Calculated properties

gaseous WI2⁺, quartet, cation of: tungsten diiodide; ωB97X-D3(BJ); central atom–ligand distance d(W–I) 2.486 Å; angle I-W-I 141 deg
the gas-phase protolysis WCl6 + HI → WCl5I + HCl; ωB97X-D3(BJ); new W–I bond length in the first product 2.61 Å; BO_Mayer(W–I) of the new bond in product 1 1.24; charge on W in the first product from Hirshfeld population analysis 0.53 e; interatomic distance R(H-Cl) of the newly created bond in the second product 1.28 Å; Mayer bond order (MBO) of the newly formed H–Cl bond in the second product 0.99
gaseous WI2⁻, sextet, anion of: tungsten diiodide; ωB97X-D3(BJ); central atom–ligand distance d(W–I) 2.699 Å; angle I-W-I 180 deg